DFT results

* DyGeNi (space group Pnma): r²SCAN elastic shear modulus 63 GPa, Young's modulus of elasticity 160 GPa
* HfMn2Ga5 (space group I4/mmm): r²SCAN elastic shear modulus 69 GPa, Young's modulus of elasticity 168 GPa
* B₂FeLi₃O₆ (space group P2₁/c): r2SCAN+U elastic shear modulus 54 GPa, Young's modulus of elasticity 137 GPa
* γ-eucryptite (AlLiO₄Si) (space group Pc): r²SCAN elastic shear modulus 43 GPa, Young's modulus of elasticity 104 GPa